Formula  Space group  Case  Theory  Remark  Result
Pt(111)/Pca2_1-Hf<sub>0.5</sub>Zr<sub>0.5</sub>O<sub>2</sub>(111)/Pt(111) junction in short circuit  -  thickness: 8 cation planes, alloy: ordered, electrodes: fcc Pt strained to the film, model: abrupt single-domain, P reference: cubic fluorite, plane numbering: along P  r2SCAN+rVV10  not checked against measurements; an electrode reconstructed  polar cation–anion offset (out of plane, cation plane no. 1) 0.13 angstrom; polar cation–anion offset (out of plane, cation plane no. 2) 0.17 angstrom; polar cation–anion offset (out of plane, cation plane no. 3) 0.17 angstrom; polar cation–anion offset (out of plane, cation plane no. 4) 0.17 angstrom; polar cation–anion offset (out of plane, cation plane no. 5) 0.17 angstrom; polar cation–anion offset (out of plane, cation plane no. 6) 0.17 angstrom
amorphous In-Zn oxide (In:Zn = 5:1)  -  In atom (neighbours O at 2.10, 2.12, 2.15, 2.18 and 2.23 Å; nearest metal In at 3.04 Å; 2.2 Å from the defect) at an O vacancy with one H 3.6 Å away (charge 0; as H on metal; the missing O was bonded to 4 In; the metals nearest to the vacant site are In at 2.0 Å, In at 2.2 Å, In at 2.4 Å, In at 2.5 Å and In at 3.5 Å)  LAK on r2SCAN geometries  a learned potential made the glass; it may ionize in a larger cell; this form is never the stable one in HSE06  s contribution to the local spin moment in the PAW sphere 0.027 electrons; on-site p spin magnetisation within the PAW radius 0.031 electrons; d contribution to the atomic spin moment inside the PAW sphere 0.010 electrons
amorphous In-Zn mixed oxide with a molar In-to-Zn ratio of 1:2  -  O atom (of a hydroxyl; neighbours In at 2.22 Å (which has 6 O), In at 2.26 Å (6 O), Zn at 2.29 Å (5 O); H at 0.973 Å; 0.97 Å from the defect) at interstitial H (charge +1; as a hydroxyl; nearest metals Zn at 2.3 Å, Zn at 2.5 Å, In at 2.7 Å, In at 2.7 Å and In at 2.7 Å), broadening width 1 eV, energies corrected to reproduce the experimental peak in ZnO  r2SCAN with half a core hole  not checked against measurements; a learned potential made the glass  O K-edge XANES peak height (absolute cross section, peak 1 of 4) 1.03 Mb; O K-edge XAS peak cross-section (peak 2 of 4) 1.00 Mb; O K-edge NEXAFS cross section at the 3rd of 4 maxima 0.88 Mb; O K-edge absorption cross section at the 4th of 4 peaks 0.56 Mb
a (110) superlattice of perovskite SrTiO3 and SrZrO3  -  1 and 3 cation planes in turn, stress-free, space group P21, pseudocubic axes a ≤ b  r2SCAN+rVV10  this method missed its lab check; the cell is polar, so this may be a frozen ferroelectric's response; omits the quantum motion that keeps real SrTiO3 non-polar  soft phonon frequency for polarization along a 206 cm^-1; frequency of the soft mode polarized along b 141 cm^-1; soft-mode frequency ω<sub>s</sub> in the c direction 143 cm^-1; relative weight of the soft mode in the phonon part of the permittivity (E ∥ a) 0.34; soft-mode dielectric strength normalised to the sum over all polar phonons (E ∥ b) 0.13; relative weight of the soft mode in the phonon part of the permittivity (E ∥ c) 0.11
bulk AlP (F-43m) in which Zn substitutes for 6.25% of the Al (N_Zn = 1.5×10²¹ cm⁻³)  -  without spin-orbit coupling, periodic arrangement of neutral dopant atoms, undoped bulk r2SCAN cell dimensions  r2SCAN meta-GGA  not checked against measurements  dopant-induced energy shift of the lowest-lying state split from the valence-band edge -0.546 eV; spectral weight in the lowest-energy level arising from valence band edge splitting 9 %; energy shift upon doping of the second-lowest component of the split valence band maximum 0.190 eV; spectral weight in the next-to-lowest level arising from valence band edge splitting 89 %
the reaction Si3H8* + F* → SiH3SiH2SiH2* + HF* on Si-terminated TaSi2(10-12) precovered with 15.7 F per nm²  -  1.53 nm² cell  RPBE//rev-vdW-DF2  the surface itself rearranges; the layer rearranges into a lower form than its reference; an adsorbed state may be short-lived; it may split as it lands; the layer rearranges into a higher form than its reference, and a lower one may exist; the layer has a lower arrangement that the search missed; the barrier may be far too high, as the path may not begin at the reactant's lowest pose; the search may have missed a lower arrangement of the layer; may include a further rebuilding of the surface  energy barrier measured from the isolated adsorbed reactants 3.68 eV
BN  F-43m  oxygen–vacancy defect pair (O<sub>N</sub>–V<sub>N</sub>), charge +1, spin 1/2, about Cs symmetry, nucleus: B with 3 N at 1.51 to 1.52 Å, 2.49 Å from the atom with the most spin, mean of 2 alike  HSE06 hybrid DFT  this charge is never the stable one; in a test radical the isotropic part was over 25% off the all-electron value  smallest-magnitude ¹¹B A-tensor principal component 26.1 MHz; middle ¹¹B hyperfine tensor eigenvalue (ordered by magnitude) 26.6 MHz; largest-magnitude principal value of the ¹¹B hyperfine tensor 49.1 MHz; core-polarization contribution to the ¹¹B isotropic hyperfine coupling constant -8.88 MHz
monoclinic O<sub>2</sub>Zr  P2<sub>1</sub>/c  chlorine–yttrium defect pair (Cl<sub>O</sub>–Y<sub>Zr</sub>), charge -1, spin 1/2, on the O site with 3 Zr at a mean 2.09 Å, about C1 symmetry, nucleus: Zr with 7 O at 2.06 to 2.29 Å, 3.11 Å from the atom with the most spin  HSE06 hybrid DFT  -  ∫(ρ↑ − ρ↓) dV over the atom's Voronoi cell 0.178 electrons; atomic s spin population ρ<sub>s</sub> (PAW sphere) 0.013 electrons; spin-up minus spin-down p occupation in the atom's PAW sphere 0.001 electrons; integrated d spin density inside the atomic PAW sphere 0.123 electrons; f-orbital spin population in the atom's PAW sphere 0.001 electrons